[r²SCAN+rVV10] MgCdTeSe (R3m): formation enthalpy = -0.92 eV atom⁻¹